r2SCAN+rVV10 run on OH-terminated amorphous HfO2 (6.7 OH nm⁻²), Cl atom (bonded to Sn, and to Hf of the surface) of intact adsorbed SnCl4, coverage = 0.84/nm2 (remark: one small patch, and a learned potential made the glass) finished: bond length Cl-Sn = 2.49 Å, bond length Cl-Hf (to the surface) = 2.77 Å, height above the adsorbate-free surface's top heavy atom = -0.5 Å